K3Na3ZnF8 in R-3m by r²SCAN -> mean Bader effective charge QB of K 0.87 e, mean Bader effective charge QB of Na 0.90 e, mean Bader effective charge QB of Zn 1.48 e, mean Bader effective charge QB of F -0.85 e
Hf3Se2 in I4/mmm by r²SCAN+rVV10 -> K0 69 GPa
AcKPo2 in R-3m, No. 166 by r²SCAN shifted to the HSE06 gap+SOC -> ordinary index no at 589 nm (E ⊥ c) 3.54, nc(589 nm) 2.97
calcium silver oxide (CaAgO2) in Cmme, No. 67 by r²SCAN -> per-atom electron population of the occupied Ag(4d) states 9.5, centroid of the occupied Ag 4d PDOS (EF = 0) -4.04 eV, per-atom electron population of the occupied O(2p) states 5.2, centroid of the occupied O 2p PDOS (EF = 0) -3.17 eV